DFT results

In2Al2PSb3 (P3m1) by DFT (PBEsol) -> K0 52 GPa
CdCo3N (Pm-3m) by DFT (r2SCAN) (remark: without LO-TO splitting) -> highest-frequency Γ mode without LO–TO splitting 557 cm^-1
WNbTa2C2 (P3m1) by hybrid DFT (HSE06) -> calculated band gap 0.00 eV
face-centered cubic Au, ε = +3% along [110], all other strain components zero by DFT (PBEsol) -> ρ(300 K) 2.9 micro-ohm cm [experiment: unstrained Au (Fm-3m): resistivity 2.35 μΩ cm (DC)]
Ga5NP4 (R3m) by DFT (PBEsol) -> K0 92 GPa
Zn3Mg3S2Se4 (Cm) by GLLB-SC -> calculated direct gap Eg,dir 3.470 eV
PNO (I212121) by PET-OMat-S (machine-learned potential) -> average volume per atom 13.0 A^3/atom
Sn3SSe2Te3 (P3m1) by rVV10 -> formation energy from the elements -0.18 eV atom⁻¹